Q: What does PBEsol+D3(BJ)-ATM give for hexagonal In2GaAlO6 (space group P-6m2, no. 187)?
A: The volume is 11.1 Å³/atom.